Q: What does HSE06 on r2SCAN geometries give for an O atom (bonded to 2 In and 2 Zn; 2.63 Å from the defect) at an O vacancy (charge +2; the missing O was bonded to 1 In, 1 Ga and 1 Zn; nearest metals Zn at 2.2 Å, Ga at 2.5 Å, In at 2.7 Å, Ga at 3.2 Å and In at 3.4 Å) in melt-quenched amorphous InGaZnO<sub>4</sub> (quench rate 3 K/ps) (remark: such values missed their lab check; a learned potential made the glass)?
A: The C_Q(¹⁷O) is 2.81 MHz.